Computed values

glassy Ga30Ge20Te50 by r²SCAN (remark: a learned potential made the glass) => static dielectric constant 19.2
glassy Ga2O3-SnO2 (molar ratio 77:23) by r²SCAN with HSE06's shift (remark: a learned potential made the glass) => refractive index at 633 nm 1.923
glassy Si0.57Ca0.43O1.28N0.19 by r²SCAN (remark: a learned potential made the glass) => static dielectric constant 8.93
glassy S47Te38Ge15 by r²SCAN with HSE06's shift (remark: a learned potential made the glass; this method failed a lab check: Tauc gap, between like materials) => computed Tauc gap 1.04 eV